Calculated properties

crystal & symmetry & system & theory & result \\
\hline
monoclinic Ga$_{2}$O$_{3}$(100) slab & - & - & the study of adsorption in HSE06 (starting from r2SCAN's structures) & adsorption energy of H2O by HSE06 -0.49 eV; adsorption energy of NH3 by HSE06 -0.67 eV; adsorption energy of H2O less that of NH3 by HSE06 0.18 eV \\
hafnium tungsten oxide (Hf$_{5}$W$_{3}$O$_{19}$) & No. 2 & (100) face & the study of adsorption in HSE06 (starting from r2SCAN's structures) & adsorption energy of H2O by HSE06 -1.02 eV; adsorption energy of NH3 by HSE06 -1.29 eV; adsorption energy of H2O less that of NH3 by HSE06 0.27 eV \\
BePb$_{2}$Si$_{2}$O$_{7}$(001) slab & No. 113 & - & the study of adsorption in HSE06 (starting from r2SCAN's structures) & adsorption energy of H2O by HSE06 -0.45 eV \\
Ta$_{3}$FeCa$_{3}$RbO$_{13}$(001) slab & No. 4 & - & the study of adsorption in HSE06 (starting from r2SCAN's structures) & adsorption energy of H2O by HSE06 -0.62 eV \\
AuMn$_{2}$LaTe$_{2}$O$_{12}$(001) slab & No. 2 & - & the study of adsorption in HSE06 (starting from r2SCAN's structures) & adsorption energy of H2O by HSE06 -1.08 eV; adsorption energy of NH3 by HSE06 -1.84 eV; adsorption energy of H2O less that of NH3 by HSE06 0.76 eV \\
barium palladium hafnium oxide (Ba$_{4}$Pd$_{2}$HfO$_{8}$) & No. 71 & (001) face, slab: large & the study of adsorption in HSE06 (starting from r2SCAN's structures) & adsorption energy of H2O by HSE06 -0.84 eV \\
aluminum tin oxide (Al$_{8}$SnO$_{14}$) & No. 12 & (100) face & the study of adsorption in HSE06 (starting from r2SCAN's structures) & adsorption energy of H2O by HSE06 -0.67 eV; adsorption energy of NH3 by HSE06 -0.91 eV; adsorption energy of H2O less that of NH3 by HSE06 0.24 eV \\
BAsO$_{4}$(110) slab & No. 20 & - & the study of adsorption in HSE06 (starting from r2SCAN's structures) & adsorption energy of H2O by HSE06 -0.72 eV; adsorption energy of NH3 by HSE06 -1.37 eV; adsorption energy of H2O less that of NH3 by HSE06 0.65 eV \\
sodium silver gallium oxide (NaAgGa$_{2}$O$_{4}$) & No. 7 & (010) face, slab: large & the study of adsorption in HSE06 (starting from r2SCAN's structures) & adsorption energy of H2O by HSE06 -0.84 eV \\